Calculated properties

DFT-r2SCAN gives AgCuGa2 (space group R3m, no. 160) a bare intraband plasma frequency ħω_p of 8.40 eV, a minimum Drude plasma frequency over polarization directions of 7.72 eV, a lowest plasmon frequency of 12.80 eV, a plasmonic quality factor −ε_1/ε_2 at 633 nm of 1.2, a solar absorptance of an opaque sample of 19 % and a daylight transmission at 10 nm thickness of 19 %. DFT-r2SCAN predicts that BaGe2Zn2 (space group P4/nmm, no. 129) has a bare intraband plasma frequency ħω_p of 4.85 eV, a minimum Drude plasma frequency over polarization directions of 2.05 eV, a lowest plasmon frequency of 12.33 eV, a solar absorptance of an opaque sample of 45 %, a daylight transmission at 10 nm thickness of 21 % and a width of the photon-energy range with hyperbolic dispersion of 0.37 eV. DFT-r2SCAN gives Ag7InZn5 (space group Imm2, no. 44) a bare intraband plasma frequency ħω_p of 5.83 eV, a minimum Drude plasma frequency over polarization directions of 5.68 eV, a lowest plasmon frequency of 8.39 eV, a plasmonic quality factor −ε_1/ε_2 at 633 nm of 1.2, a solar absorptance of an opaque sample of 21 % and a daylight transmission at 10 nm thickness of 19 %. DFT-r2SCAN predicts that InMoSn (space group Fddd, no. 70) has a bare intraband plasma frequency ħω_p of 2.55 eV, a minimum Drude plasma frequency over polarization directions of 2.23 eV, a lowest plasmon frequency of 14.76 eV, a solar absorptance of an opaque sample of 50 %, a daylight transmission at 10 nm thickness of 25 % and a width of the photon-energy range with hyperbolic dispersion of 0.00 eV. DFT-r2SCAN predicts that GaMgSn2 (space group Cmmm, no. 65) has a bare intraband plasma frequency ħω_p of 9.26 eV, a minimum Drude plasma frequency over polarization directions of 8.37 eV, a lowest plasmon frequency of 13.20 eV, a plasmonic quality factor −ε_1/ε_2 at 633 nm of 1.8, a solar absorptance of an opaque sample of 15 % and a daylight transmission at 10 nm thickness of 14 %. DFT-r2SCAN predicts that Bi5MoZr10 (space group I422, no. 97) has a bare intraband plasma frequency ħω_p of 2.20 eV, a minimum Drude plasma frequency over polarization directions of 1.51 eV, a lowest plasmon frequency of 17.25 eV, a solar absorptance of an opaque sample of 46 %, a daylight transmission at 10 nm thickness of 27 % and a width of the photon-energy range with hyperbolic dispersion of 0.00 eV. DFT-r2SCAN gives La2N3W (space group Immm, no. 71) a bare intraband plasma frequency ħω_p of 3.61 eV, a minimum Drude plasma frequency over polarization directions of 2.19 eV, a lowest plasmon frequency of 1.33 eV, a width of the transparent window on the high-energy side of the plasmon of 0.00 eV, a solar absorptance of an opaque sample of 59 % and a daylight transmission at 10 nm thickness of 45 %. DFT-r2SCAN predicts that YMg14Cu (space group P-6m2) has a bare intraband plasma frequency ħω_p of 4.25 eV, a minimum Drude plasma frequency over polarization directions of 2.61 eV, a lowest plasmon frequency of 11.07 eV, a plasmonic quality factor −ε_1/ε_2 at 633 nm of 1.7, a solar absorptance of an opaque sample of 17 % and a daylight transmission at 10 nm thickness of 25 %. DFT-r2SCAN predicts that La2In5Ga (space group Amm2) has a bare intraband plasma frequency ħω_p of 3.61 eV, a minimum Drude plasma frequency over polarization directions of 2.78 eV, a lowest plasmon frequency of 12.00 eV, a plasmonic quality factor −ε_1/ε_2 at 633 nm of 0.57, a solar absorptance of an opaque sample of 34 % and a daylight transmission at 10 nm thickness of 21 %. DFT-r2SCAN gives Au8BiSn2 (space group C2/m, no. 12) a bare intraband plasma frequency ħω_p of 5.14 eV, a minimum Drude plasma frequency over polarization directions of 4.44 eV, a lowest plasmon frequency of 10.26 eV, a plasmonic quality factor −ε_1/ε_2 at 633 nm of 1.0, a solar absorptance of an opaque sample of 26 % and a daylight transmission at 10 nm thickness of 22 %. DFT-r2SCAN predicts that Ga6MnY2 (space group Fm-3m, no. 225) has a bare intraband plasma frequency ħω_p of 4.42 eV, a lowest plasmon frequency of 14.38 eV, a solar absorptance of an opaque sample of 43 %, a daylight transmission at 10 nm thickness of 19 % and an avg. Im ε_inter for λ from 800 to 2500 nm of 28. DFT-r2SCAN gives CaRh5Ti4 (space group P4/mmm, no. 123) a bare intraband plasma frequency ħω_p of 3.19 eV, a minimum Drude plasma frequency over polarization directions of 1.71 eV, a lowest plasmon frequency of 10.75 eV, a solar absorptance of an opaque sample of 45 %, a daylight transmission at 10 nm thickness of 28 % and a width of the photon-energy range with hyperbolic dispersion of 0.00 eV. DFT-r2SCAN predicts that LaMgY2 (space group P4/mmm, no. 123) has a bare intraband plasma frequency ħω_p of 3.07 eV, a minimum Drude plasma frequency over polarization directions of 1.17 eV, a lowest plasmon frequency of 10.77 eV, a plasmonic quality factor −ε_1/ε_2 at 633 nm of 0.00, a solar absorptance of an opaque sample of 41 % and a daylight transmission at 10 nm thickness of 22 %. DFT-r2SCAN gives AuZn3 (space group P63/mmc, no. 194) a bare intraband plasma frequency ħω_p of 7.14 eV, a minimum Drude plasma frequency over polarization directions of 5.79 eV, a lowest plasmon frequency of 10.94 eV, a solar absorptance of an opaque sample of 33 %, a daylight transmission at 10 nm thickness of 13 % and a width of the photon-energy range with hyperbolic dispersion of 0.15 eV. DFT-r2SCAN gives Hf2V2C3 (space group C2/m) a bare intraband plasma frequency ħω_p of 3.30 eV, a minimum Drude plasma frequency over polarization directions of 2.61 eV, a lowest plasmon frequency of 21.81 eV, a plasmonic quality factor −ε_1/ε_2 at 633 nm of 0.01, a solar absorptance of an opaque sample of 48 % and a daylight transmission at 10 nm thickness of 30 %. DFT-r2SCAN gives Ti2Ni4Al3 (space group P-3m1) a bare intraband plasma frequency ħω_p of 3.15 eV, a lowest plasmon frequency of 16.29 eV, a solar absorptance of an opaque sample of 47 %, a daylight transmission at 10 nm thickness of 23 %, a width of the photon-energy range with hyperbolic dispersion of 0.00 eV and an avg. Im ε_inter for λ from 800 to 2500 nm of 30. DFT-r2SCAN predicts that IrMgRuSi (space group F-43m, no. 216) has a bare intraband plasma frequency ħω_p of 6.64 eV, a lowest plasmon frequency of 21.06 eV, a solar absorptance of an opaque sample of 43 %, a daylight transmission at 10 nm thickness of 40 % and an avg. Im ε_inter for λ from 800 to 2500 nm of 4.6. DFT-r2SCAN gives Al2YZn9 (space group I41/amd, no. 141) a bare intraband plasma frequency ħω_p of 3.73 eV, a minimum Drude plasma frequency over polarization directions of 3.24 eV, a lowest plasmon frequency of 13.35 eV, a plasmonic quality factor −ε_1/ε_2 at 633 nm of 0.37, a solar absorptance of an opaque sample of 28 % and a daylight transmission at 10 nm thickness of 10 %. DFT-r2SCAN predicts that Np2Se5 (space group P42/nmc) has a bare intraband plasma frequency ħω_p of 3.98 eV, a minimum Drude plasma frequency over polarization directions of 0.69 eV, a lowest plasmon frequency of 18.42 eV, a solar absorptance of an opaque sample of 54 %, a daylight transmission at 10 nm thickness of 65 % and a width of the photon-energy range with hyperbolic dispersion of 0.47 eV. DFT-r2SCAN gives Zr4AuGa3 (space group Pmm2) a bare intraband plasma frequency ħω_p of 3.38 eV, a minimum Drude plasma frequency over polarization directions of 1.98 eV, a lowest plasmon frequency of 15.31 eV, a plasmonic quality factor −ε_1/ε_2 at 633 nm of 0.01, a solar absorptance of an opaque sample of 47 % and a daylight transmission at 10 nm thickness of 35 %. DFT-r2SCAN gives YIrAl (space group Pnma) a bare intraband plasma frequency ħω_p of 3.53 eV, a minimum Drude plasma frequency over polarization directions of 2.08 eV, a lowest plasmon frequency of 15.35 eV, a plasmonic quality factor −ε_1/ε_2 at 633 nm of 0.11, a solar absorptance of an opaque sample of 42 % and a daylight transmission at 10 nm thickness of 27 %. DFT-r2SCAN predicts that Pd8SSi2 (space group C2/m, no. 12) has a bare intraband plasma frequency ħω_p of 3.98 eV, a minimum Drude plasma frequency over polarization directions of 3.01 eV, a lowest plasmon frequency of 17.22 eV, a plasmonic quality factor −ε_1/ε_2 at 633 nm of 0.08, a solar absorptance of an opaque sample of 42 % and a daylight transmission at 10 nm thickness of 26 %. DFT-r2SCAN gives Sc4C2BiAs (space group P-6m2) a bare intraband plasma frequency ħω_p of 4.53 eV, a minimum Drude plasma frequency over polarization directions of 0.17 eV, a lowest plasmon frequency of 13.55 eV, a solar absorptance of an opaque sample of 48 %, a daylight transmission at 10 nm thickness of 29 % and a width of the photon-energy range with hyperbolic dispersion of 0.49 eV. DFT-r2SCAN predicts that Ca2Ir3Ti (space group P63/mmc, no. 194) has a bare intraband plasma frequency ħω_p of 3.85 eV, a minimum Drude plasma frequency over polarization directions of 3.57 eV, a lowest plasmon frequency of 11.75 eV, a solar absorptance of an opaque sample of 42 %, a daylight transmission at 10 nm thickness of 22 % and a width of the photon-energy range with hyperbolic dispersion of 0.00 eV. DFT-r2SCAN gives BaTi2As2 (space group I4/mmm) a bare intraband plasma frequency ħω_p of 2.84 eV, a lowest plasmon frequency of 13.32 eV, a solar absorptance of an opaque sample of 63 %, a daylight transmission at 10 nm thickness of 45 % and an avg. Im ε_inter for λ from 800 to 2500 nm of 9.2. DFT-r2SCAN gives Cu6MgS6 (space group R-3m, no. 166) a bare intraband plasma frequency ħω_p of 2.79 eV, a minimum Drude plasma frequency over polarization directions of 1.07 eV, a lowest plasmon frequency of 1.63 eV, a width of the transparent window on the high-energy side of the plasmon of 0.35 eV, a solar absorptance of an opaque sample of 64 % and a daylight transmission at 10 nm thickness of 75 %. DFT-r2SCAN gives GeMnNiRu (space group F-43m, no. 216) a bare intraband plasma frequency ħω_p of 4.65 eV, a lowest plasmon frequency of 19.37 eV, a solar absorptance of an opaque sample of 49 %, a daylight transmission at 10 nm thickness of 22 % and an avg. Im ε_inter for λ from 800 to 2500 nm of 15. DFT-r2SCAN gives Zr3RhO (space group Cmcm) a bare intraband plasma frequency ħω_p of 3.64 eV, a minimum Drude plasma frequency over polarization directions of 2.70 eV, a lowest plasmon frequency of 9.95 eV, a plasmonic quality factor −ε_1/ε_2 at 633 nm of 0.04, a solar absorptance of an opaque sample of 43 % and a daylight transmission at 10 nm thickness of 24 %. r2SCAN+rVV10 predicts that Ag3La4Sb8 (space group I-42m, no. 121) has a bare intraband plasma frequency ħω_p of 4.23 eV, a minimum Drude plasma frequency over polarization directions of 2.15 eV, a lowest plasmon frequency of 13.64 eV, a solar absorptance of an opaque sample of 48 %, a daylight transmission at 10 nm thickness of 33 % and a width of the photon-energy range with hyperbolic dispersion of 0.00 eV. r2SCAN+rVV10 predicts that Ca4Rh (space group Cmce, no. 64) has a bare intraband plasma frequency ħω_p of 3.19 eV, a minimum Drude plasma frequency over polarization directions of 3.06 eV, a lowest plasmon frequency of 9.45 eV, a plasmonic quality factor −ε_1/ε_2 at 633 nm of 1.0, a solar absorptance of an opaque sample of 35 % and a daylight transmission at 10 nm thickness of 54 %. DFT-r2SCAN predicts that Pt2SiSnSr (space group P4/nmm, no. 129) has a bare intraband plasma frequency ħω_p of 4.83 eV, a minimum Drude plasma frequency over polarization directions of 3.32 eV, a lowest plasmon frequency of 13.56 eV, a plasmonic quality factor −ε_1/ε_2 at 633 nm of 0.56, a solar absorptance of an opaque sample of 36 % and a daylight transmission at 10 nm thickness of 31 %. DFT-r2SCAN predicts that AgCu9 (space group Pmmm, no. 47) has a bare intraband plasma frequency ħω_p of 8.60 eV, a minimum Drude plasma frequency over polarization directions of 8.30 eV, a plasmonic quality factor −ε_1/ε_2 at 633 nm of 1.3, a solar absorptance of an opaque sample of 19 %, a daylight transmission at 10 nm thickness of 40 % and a width of the photon-energy range with hyperbolic dispersion of 0.00 eV.